[HSE06 hybrid DFT] zinc-blende GaAs (F-43m), As on the Ga site (As(Ga)), lowest-energy configuration for each charge state: E(1+/2+) - E_VBM = 0.47 eV, pressure derivative of the (+2/+1) level position above the valence-band maximum = 9 meV/GPa, pressure coefficient of the depth of the (+2/+1) charge transition level below the conduction band edge = 108 meV/GPa
[r2SCAN+rVV10] amorphous HfAl2O5, reaction Al-O + HF → Al-F + H-O of one molecule with one Al-O bond, at one 1.8 Å bond picked for a low transition state, with the attacked Al bonded to 4 O, and the leaving O to 3 Al at angles of 120° and 131° to the bond (remark: this method missed its lab check on reaction energies; a learned potential made the glass; other bonds change too; the search is unsure in glasses with a metal; the molecule falls apart with no barrier; includes a lasting rearrangement of the glass): Gibbs free energy of reaction at 25 °C with each gas at 1 bar = -0.95 eV, Gibbs free energy of reaction at 400 °C with each gas at 1 bar = -0.37 eV, Gibbs free energy of reaction at 900 °C with each gas at 1 bar = 0.39 eV
[r2SCAN+rVV10//rev-vdW-DF2] gaseous Ga2(C6H12NO)2(Me)4 in the saturated vapor over solid Ga2(C6H12NO)2(Me)4 (C6H12NO has SMILES CC([O-])=NC(C)(C)C), molecular crystal, space group P-1, hypothetical packing copied from the Al analogue (remark: the same calculation in rev-vdW-DF2 missed its lab check on differences between like compounds; melting and decomposition are ignored; a free molecule has an imaginary mode): mole fraction at T(P_vap = 1 Torr) = 0.00032
[r2SCAN+rVV10 with PBEsol's Born charges and ε∞] TiO2 in the rutile structure with Al on 1 of the Ti sites and Li on 1 of the interstitial sites in 16 formula units, T = 0 K, single domain, strain fixed at the zero-stress geometry, most favorable configuration found, SG Cm, ideal rutile cell axes, a ≤ b (remark: this method missed its lab check; the rutile cell can't hold a distortion that may lower it; undoped rutile TiO2 comes out much too soft): ΔD/(ε0 ΔE) along c between E = ±1 MV/cm = 136, c-axis induced polarization at E = 1 MV/cm = 11.97 μC/cm2, energy storage density at 1 MV/cm along c = 5.88 J/cm³
[LAK on r2SCAN geometries] In-Ga-O in the amorphous phase (In:Ga at. ratio 1:1), In atom (bonded to 5 O; 3.34 Å from the defect) at interstitial H (charge -1; as H on metal; nearest metals Ga at 1.7 Å, In at 2.0 Å, Ga at 3.3 Å, In at 3.3 Å and In at 3.4 Å) (remark: such values missed their lab check, which had only other elements; a learned potential made the glass; usually not the lowest form at this charge): ¹¹⁵In quadrupolar coupling constant C_Q = -224 MHz
[ωB97M(2)//PBE0-D3(BJ)] gas-phase reaction AsCl3 + HF → AsFCl2 + HCl: ΔH_rxn at 298 K = -2.3 kJ/mol
[r2SCAN+rVV10] bare α-Al2O3 (0001) substrate, C atom (in CHO2; bonded to H and 2 O) of reacted HCOOH (split into CHO2 (on Al) and H (on O)), at a coverage of 0.73/nm² (remark: other products may be lower): bond distance R(C–H) = 1.10 Å, length of the shortest carbon–oxygen bond = 1.23 Å, d_max(C–O) = 1.29 Å, perpendicular height above the outermost heavy atom of the adsorbate-free substrate = 2.8 Å
[r2SCAN ΔSCF on r2SCAN+rVV10 geometries] hydroxylated wurtzite ZnO(0001), with 5.6 bridging OH per nm², surface O atom (bonded to H and Zn, and to Al of the adsorbate; 0.7 Å above the adsorbate-free surface's top heavy atom) beside the adsorbed product of the step O-H* + AlCl3 → O-AlCl2* + HCl, coverage 0.92 per nm² (remark: its lab check passed, but had no case like this; the slab has an unscreened polarization field; the product may have lower forms): final-state (screening) contribution to the O 1s binding energy shift from the substrate line = 1.64 eV
[B2GP-PLYP-D3(BJ)//ωB97X-D3(BJ)] electron-impact fragmentation of C2H5I gas into the positive ion CH2I⁺ and the negative ion CH3⁻, parent molecule: iodoethane (remark: not checked against measurements): thermochemical onset at 0 K = 12.08 eV
[r2SCAN-D4/SMD//B3LYP-D4] Ge–Si bond cleavage in GeH(SiH3)(OH)-SiH3 (a cluster model of SiGe) by F⁻ in aqueous solution, 3 extra explicit H2O, [etchant] = 1 M, direct route, no adduct (remark: this method missed its lab check; the change with temperature is unreliable; ωB97M-V's barriers for Ge and SiGe are far above those from measured etch rates): common logarithm of the transition-state theory (TST) rate per bond per second in 1 molar etchant at 80 °C = -8.6
[PBE0-D3(BJ)//ωB97X-D3(BJ)] gas-phase dissociation nPrNH2 → CH3CH2CHNH2 + H, parent molecule: propylamine (remark: not checked against measurements): 0 K bond dissociation energy = 3.69 eV
[a mean-field microkinetic model on optB88-vdW//rev-vdW-DF2 (worse than guessing on published processes)] AB-type thermal ALD process (A = TiCl4, B = Al(CH3CH(CH2)CH3)3) for Al3Ti on Al-terminated Al3Ti(110), doses: 10 Pa for 2 s then 100 Pa for 10 s, with 5 s purges (remark: this model missed its lab check; the cycles deposit an excess of the co-reactant's metal; the co-reactant alone keeps depositing its own metal): net GPC (Al, 400 °C) = 150000 atoms/nm², net GPC (Ti, 400 °C) = 0.00 atoms/nm²
[RPBE//rev-vdW-DF2] the reaction Rh(C2H4)2(Cp)* → Rh(cyclo[CCHCHCHCH])(C2H4)2* + H* on Rh(211) precovered with 15.7 H per nm², 1.78 nm² cell (remark: any barrier to entering the layer is left out): transition-state energy referenced to the vapor-phase reactant = 1.28 eV
[r2SCAN on r2SCAN+rVV10 geometries] hydroxyl-covered monoclinic HfO2(-111) with OH densities of 2.3 nm⁻² (terminal) and 2.3 nm⁻² (bridging), surface Hf atom (bonded to 6 O, and to S of the adsorbate; 1.8 Å below the adsorbate-free surface's top heavy atom) beside intact adsorbed EtSH, at a coverage of 0.76/nm²: ground-state partial charge on Hf from Bader analysis = 2.62 e, Bader charge on core-ionised Hf, counting the hole's positive charge = 2.73 e
[r2SCAN with semicore states] amorphous InGaZnO4 of low density (5.24 g/cm³), O atom (bonded to 1 In, 1 Ga and 1 Zn at 1.83 to 2.08 Å), defect-free, quenched sample 1 (remark: such values missed their lab check; a learned potential made the glass): electric quadrupole coupling constant C_Q of the O-17 nucleus = 5.04 MHz
[r2SCAN-D4/SMD//B3LYP-D4 with 12 explicit outer waters] aqueous half-reaction [Cu(C2H8N2)(H2O)3]²⁺ + e⁻ ⇌ [Cu(C2H8N2)(H2O)]⁺ + 2 H2O, ligand, in any protonation state: ethylenediamine (remark: the method's mean absolute error on like measurements is 0.30 V): standard redox potential (vs. SHE) = -0.39 V